Calculated properties

| Crystal | Space group | System | Theory | Remark | Result |
|---|---|---|---|---|---|
| gaseous Mn(OH)2 | - | name: dihydroxomanganese | ωB97X-D3(BJ) | - | centre-to-ligand Mn–O distance 1.830 Å; oxygen–manganese–oxygen angle 176 deg |
| reaction Si2* → 2 Si* on Si-terminated tetragonal WSi2(112) | - | - | optB88-vdW//rev-vdW-DF2 | not checked against measurements; the surface itself rearranges | energy change of the surface reaction, each species adsorbed on its own 0.31 eV |
| cubic intermetallic RhAl | #221 | diffusion of interstitial boron | r2SCAN + harmonic transition-state theory | not checked against measurements; most of the impurity would be trapped at vacancies, so a measured diffusivity would be lower | log₁₀ D (D in m²/s) at 100 °C -16.0; log₁₀ D (D in m²/s) at 400 °C -11.7; log₁₀ D (D in m²/s) at 800 °C -9.7; diffusion E_a (local Arrhenius slope, 400 °C) 0.71 eV; log10 of the diffusion pre-exponential factor D_0 (m²/s) at 400 °C -6.4 |
| Al at the Σ5 (310)[001] symmetric tilt grain boundary in fcc Cu | - | substituting for Cu, 1.24 solute atoms per nm² | PBEsol + Landauer transport | the same calculation in r2SCAN missed its lab check on pure metals' clean boundaries; may not be converged | additional specific resistance due to the solute -0.018 fΩ m²; specific resistance 0.133 fΩ m²; mean electron reflectivity 13.2 %; ballistic Landauer conductance per unit area 0.9963 ×10¹⁵ S/m² |
| bixbyite In2O3 | - | chromium incorporated on the indium sublattice (Cr_In), charge +1, spin 1, on the In site with 6 O at a mean 2.19 Å, about C2 symmetry, nucleus: In with 6 O at 2.13 to 2.26 Å, 3.33 Å from the atom with the most spin, mean of 2 alike | hybrid DFT (HSE06) | the isotropic part lacks core polarization | Fermi contact hyperfine parameter a of ¹¹⁵In 44.6 MHz; ¹¹⁵In dipolar hyperfine coupling T (A∥ = A_iso + 2T) 1.71 MHz |
| wurtzite GaN | P63mc | As on Ga's site, charge +2, no free-carrier scattering, 1e20 defects/cm³, 300 K, relaxation-time approximation | HSE06 (partly with r2SCAN force constants) + T-matrix and Boltzmann transport | the same calculation in r2SCAN missed its lab check on dopants that give free carriers; the defect's scattering is probably a little low | ν at 50% cumulative κ_L 2.5 THz; phonon mean free path (MFP) at which cumulative κ reaches 50% of the total 770 nm |
| the gas-phase reaction Ir(Me-amd)(CO)2 → Ir(Me-amd)(CO) + CO | - | Me-amd: N,N'-dimethylacetamidinate | optB88-vdW//PBE0-D3(BJ) | not checked against measurements | 298 K enthalpy of reaction 280.8 kJ mol⁻¹ |
| the gas-phase reaction PbH2 → Pb + H2 | - | - | transition-state theory on r2SCAN-D4//PBE0-D3(BJ) | not checked against measurements; the products need a change of spin | common logarithm of the unimolecular rate coefficient in the high-pressure limit (s⁻¹), 200 °C 4.0; common logarithm of the unimolecular rate coefficient in the high-pressure limit (s⁻¹), 300 °C 5.6; common logarithm of the unimolecular rate coefficient in the high-pressure limit (s⁻¹), 400 °C 6.7 |
| nitrogen substituting for oxygen in amorphous indium gallium zinc oxide (In:Ga:Zn = 1:4:1) | - | site: O, original bonds: O–Ga 1.83 Å, O–Ga 1.87 Å, O–Ga 1.97 Å | hybrid DFT (HSE06) | a learned potential made the glass; not checked against measurements, and a related check on crystals missed; a single hole may be bound too weakly; one site in one model | effective two-electron correlation energy (U_eff) -0.06 eV |
| Ag | Fm-3m | free-standing 1.06 nm diameter [100] nanowire, 21 atoms per repeat | DFT (r2SCAN) | this method missed its lab check on elements' work functions | workfunction ϕ 4.07 eV |
| the gas-phase reaction Ru(tmm)(CO)2 + Si(OH)(NH2)3 → RuH(OSi(NH2)3)(tmm)(CO)2 | - | second reactant: a molecular model of a silanol on nitride; surface modeled: silicon nitride; tmm: trimethylenemethane | transition-state theory with Eckart tunneling on PW6B95-D3(BJ)//ωB97X-D3(BJ) | not checked against measurements; in ωB97M-V at 300 °C it's limited by the product's own Gibbs energy, so only an upper bound; the pair has a much lower bound form, so the molecule may stay on the site instead; the new group bends back onto the metal, which a surface may not allow; a species has a lower, rearranged form; needs a change of spin, so may be far slower; a species is a high-lying triplet, not what would really form | base-10 logarithm of the bimolecular rate constant in cm³ molecule⁻¹ s⁻¹ for the singlet path at 100 °C in the high-pressure limit -29.8; base-10 logarithm of the bimolecular rate constant in cm³ molecule⁻¹ s⁻¹ for the singlet path at 200 °C in the high-pressure limit -26.8; base-10 logarithm of the bimolecular rate constant in cm³ molecule⁻¹ s⁻¹ for the singlet path at 300 °C in the high-pressure limit -24.8; base-10 logarithm of the bimolecular rate constant in cm³ molecule⁻¹ s⁻¹ for the singlet path at 400 °C in the high-pressure limit -23.4 |
| amorphous indium gallium zinc oxide with an atomic ratio of In:Ga:Zn = 2:2:1 | - | O atom (bonded to 3 In and 1 Zn at 2.04 to 2.37 Å), quenched structure 6, no defects | LAK on r2SCAN geometries | such values missed their lab check; a learned potential made the glass | ¹⁷O quadrupole coupling constant (C_Q) -4.76 MHz |
| gas-phase Br⁺ formation via e⁻ + SnBr → Sn + Br⁺ + 2e⁻ | - | - | ωB97M-V//ωB97X-D3(BJ) | not checked against measurements; an atom's spin-orbit lowering may be too small | thermochemical onset at 0 K 15.00 eV |
| Al_Si in an amorphous-SiO2 stack between W(110) electrodes carrying 1.8×10¹⁴ additional O per cm² | - | in the a-SiO2 dielectric, 3.0 Å from the terminating plane of the electrode at interface 1, first shell of 4 O, density per area 8.8×10¹³ cm⁻² | DFT (PBEsol) | one site in one model; includes another atom's leaving its site | Bader electron transfer from the defect to the electrode -0.44; Bader charge of the Al atom 2.54 e |
| rearranged form of bare β-Si3N4(0001), after replacing 2 N by 3 O at 2.7 places per nm² | - | lateral cell area of 1.50 nm² | r2SCAN+rVV10 | a rebuilt layer, which a real surface needn't reach | Q_Bader (mean) of added O bound to 2 Si -1.67 e; d(O-Si), mean for added O bonded to 2 Si 1.649 Å |
| HfO2/SiO2/Si(001) structure with nitridation of the SiO2 layer | - | model's only Si atom bonded to three O and one N in the amorphous SiO2 on the channel's lower face in a stack | PBEsol on HSE06 geometries | atoms' shifts narrowly missed their lab check; one small model of the interface; the frozen core made Si's shifts 12% too large in test molecules; includes this model's interface dipole | initial-state Si 2p binding-energy shift (relative to the mean line inside the Si) 1.19 eV |
| Si–N bond cleavage in Si(NHSiH3)3-NH2 (a silicon nitride cluster model) by OH⁻ with N(CH3)4⁺ in aqueous solution | - | explicit solvation by 3 extra waters, 1 molar etchant in preassociated form, associative channel | PBE0-D3(BJ)/SMD//B3LYP-D4 | this method missed its lab check | ΔG_RC relative to isolated reactants (T = 25 °C) 17.3 kJ mol⁻¹; Gibbs free energy of the first transition state (Si-O bond formation) relative to the separated reactants at 25 °C 50.7 kJ mol⁻¹; Gibbs free energy at 25 °C of adduct intermediate Int1 referenced to the infinitely separated reactants 21.9 kJ mol⁻¹; Gibbs free energy of the second transition state (H transfer) relative to the separated reactants at 25 °C 36.0 kJ mol⁻¹; relative free energy at 25 °C of the adduct formed as the second intermediate, with the sum of the isolated reactants set to zero 8.9 kJ mol⁻¹; Gibbs free energy change from the isolated reactants to transition state 3 (silicon–nitrogen bond scission) at 25 °C 11.4 kJ mol⁻¹ |
| gas-phase dissociative ionization e⁻ + SiEt(NMe2)2 → Si(NMe2)2 + C2H5⁺ + 2 e⁻ | - | - | PBE0-D3(BJ)//ωB97X-D3(BJ) | not checked against measurements | thermochemical onset at 0 K 9.83 eV |
| InGaZnO4 in a low-density amorphous state at 4.75 g/cm³ | - | In atom (bonded to 5 O; 3.99 Å from the defect) at an O vacancy holding one H (charge +1; as H on metal; the missing O was bonded to 1 Ga and 3 Zn; nearest metals Ga at 1.7 Å, Zn at 2.0 Å, Zn at 2.3 Å, Zn at 2.6 Å and Ga at 3.8 Å) | DFT (r2SCAN) | not checked against measurements; a learned potential made the glass; without the cell's charged background, about 0.2 eV higher per unit of positive charge; with the core hole its sign may differ | initial-state contribution to the In 1s binding energy shift from the average over In atoms in the defect-free film 0.00 eV; initial-state ΔBE(In 1s) vs. the same atom without the defect 0.09 eV |
| self-supporting (101)-cut sheet of tetragonal anatase (I41/amd) TiO2 made up of 4 layers of cations | - | 2×1 supercell, 1 NH3 adsorbed on each surface per 39 Å² cell | one-shot HSE06 on r2SCAN+rVV10 orbitals and geometries | this method missed its lab check; sensitive to the arrangement of H; the k-mesh can miss a band edge | IE from the bulk valence band edge (higher-E_vac face) 6.49 eV; IP (bulk VBM, lower-vacuum-level side) 6.45 eV |
| PF3-covered Mo/Si-terminated tetragonal MoSi2(110) | - | simulation cell of 1.25 nm² in the surface plane | harmonic free energies on optB88-vdW//rev-vdW-DF2 | not checked against measurements; rough, and ignores reactions | θ_eq at 300 °C and 10 Pa PF3 4.8 per nm²; θ_eq at 400 °C and 10 Pa PF3 3.2 per nm² |
| the reaction 2 Ru(dmbd)(CO)3(g) + 9 SiH2Cl2(g) → Ru2Si3(s) + 6 SiHCl3(g) + 4 CH3CCH(g) + 6 CO(g) + 8 H2(g) | - | dmbd: 2,3-dimethylbutadiene | r2SCAN+rVV10//rev-vdW-DF2 | this method missed its lab check, putting depositions too far uphill | reaction energy from total electronic energies 10.44 eV; reaction free energy at 200 °C with each gas at 1 bar 0.89 eV; reaction free energy at 300 °C with each gas at 1 bar -0.82 eV; reaction free energy at 400 °C with each gas at 1 bar -2.54 eV |
| non-crystalline In-Zn oxide of metal composition In:Zn = 5:1 | - | O atom (bonded to 3 In and 1 Zn at 2.13 to 2.16 Å), quenched structure 2, no defects | LAK on r2SCAN geometries | such values missed their lab check; a learned potential made the glass | ¹⁷O quadrupole coupling constant (C_Q) 2.23 MHz |
| Y,F-codoped polar orthorhombic ZrO2 (Pca2₁) with Y on 6.25% of cation sites and F on 3.12% of anion sites | - | cell relaxed to zero stress, single Zr30Y2O62F2 SQS, all units switched together through Pbcm, oxygen penetrating the cation planes | r2SCAN+rVV10 | - | transition-state cell volume normalized per cation site 33.47 Å3; calculated E_g (at the transition state) 4.5 eV |